| formula | space group | case | method | remark | result | expt. |
|---|---|---|---|---|---|---|
| In3GaP4 | P1 | Zn substituting for In (site 3 of 3), 1 in 12 | PET-OMat-S (machine-learned potential) | - | substitution energy 0.20 eV | - |
| ordered ZrGe0.5Si1.5N4 | Pm | - | DFT-PBE | doubtful: the cell and its end members may not have kept one structure | energy of mixing from Ge3Si3N8 and Zr3Si3N8 in the Pm structure -7.854 meV/atom | - |
| CuPt-ordered InAlP2 | R3m | S substituting for P (next to 3 Al and 1 In), 1 in 14 | DFT-PBEsol | - | lattice constant a 4.001 Å; lattice constant c 19.75 Å; mean distance from the doped site to its 4 nearest neighbours 2.527 Å; change in volume per atom 0.110 % | - |
| PtTiGe2 | Pmn21 | (100) slab, 5.5 Å thin film | DFT (r2SCAN) | - | work function 4.53 eV | - |
| ZnMg5O6 | Amm2 | neutral Zn monovacancy, periodic cell with 48 atoms | optB86b-vdW | doubtful | net spin moment of the cell 0.002 μB | - |
| ordered Ta0.5Nb0.5N | P-6m2 | (11-20) slab, 8.9 Å thin film | DFT-PBE | - | density of states within about 0.2 eV of the Fermi level 0.544 states/eV per atom | - |
| ordered In0.5Ga0.5P0.5Sb0.5 | P3m1 | (11-20) slab, 8.4 Å thin film | DFT (LDA) | doubtful: it includes the strain energy of another functional's geometry | surface energy 0.60 J/m² | - |
| antifluorite Na2Te | - | neutral Te self-interstitial, periodic cell with 24 atoms | HSE06@PBE | - | calculated widest gap near the Fermi level 1.945 eV; calculated gap between filled and empty levels 1.945 eV | - |
| ordered In0.5Ga0.25Al0.25N | I-4 | neutral Ga monovacancy, periodic cell with 32 atoms | DFT-PBEsol | - | net spin moment of the cell 2.999 μB; largest spin moment on one atom 0.438 μB | - |
| NiSi | Pmmn | (110) slab, 4.4 Å thin film | DFT-PBEsol | - | work function 5.03 eV | NiSi (Pnma): work function = 4.84 eV |
| ordered InTe0.5Se0.5 | R3m | 2D form, layer count 3 | PBE+D3(BJ) | doubtful | electron affinity 4.42 eV | - |
| AlNaKCsH6 | F-43m | - | DFT (LDA) | - | calculated band gap 1.50 eV | - |
| face-centered cubic Pd | - | (110) slab, 9.6 Å thin film | DFT (r2SCAN) | doubtful: it includes the strain energy of another functional's geometry | surface energy 1.76 J/m² | Pd (fcc, Fm-3m): mean surface energy = 2.1 J/m² |
| CoFe7 | Im-3m | - | TPSS | - | density of states within about 0.4 eV of the Fermi level 0.757 states/eV per atom; spin polarisation near the Fermi level 21.63 %; largest spin moment on one atom 2.376 μB | - |
| Pd2GdP2 | I4/mmm | (100) slab, 6.2 Å thin film | DFT-PBE | doubtful | density of states within about 0.2 eV of the Fermi level 0.747 states/eV per atom; spin polarisation near the Fermi level -28.75 % | - |
| BaSrZrTiO6 | I-4 | (100) surface, 5.7 Å film | MACE-MPA-0 (machine-learned potential) | - | surface energy 0.73 J/m² | - |